r²SCAN run on Hf2N2O (space group I4/mmm), (101) surface, 11.2 Å film finished: ⟨dNN⟩ = 2.000 Å, film thickness t from the outermost nuclear positions = 9.306 Å, minimum interatomic distance = 1.935 Å
Stillinger-Weber (force field) run on Hg₂Zn₇S₃Te₆ (space group No. 8) finished: average volume per atom = 26.5 Å³ per atom
GGA-PBE run on Al₂CoRh (space group No. 123), zinc substituting for cobalt (Zn_{Co}), 25% Zn-doped finished: density of states within about 0.4 eV of the Fermi energy = 0.425 states/eV per atom, spin polarisation near the Fermi level = 6.96 %, total spin moment per cell = 1.47 μB, maximum local spin moment = 0.514 μB
r2SCAN+D3(BJ)-ATM run on TiSTe, neutral Te vacancy in a sheet, under +3% of biaxial strain in its plane, 36-atom cell (remark: doubtful) finished: work function = 5.16 eV
PBE+D3(BJ) run on Sn₃SSe₅ (space group No. 156), arsenic substituting for selenium (As_{Se}) (site 5 of 5), sublattice concentration 1/20 finished: cell parameter a = 3.799 Å, lattice constant c = 18.20 Å, mean dopant–neighbour distance over the 3 closest atoms = 2.747 Å, volume change per atom = -0.241 %
GGA-PBEsol run on Ti₃C₂Ge MAX phase, tin substituting for germanium (Sn_{Ge}), 25% Sn-doped finished: density of states within about 0.4 eV of the Fermi energy = 0.308 states/eV per atom
GGA-PBE run on layered perovskite MoSr₂O₄ finished: density of states within about 0.4 eV of the Fermi energy = 0.365 states/eV per atom
GGA-PBE run on AlGaIn₂O₆ (space group No. 187) finished: theoretical max. energy gap near EF = 1.608 eV, theoretical highest occupied to lowest unoccupied eigenvalue gap = 1.608 eV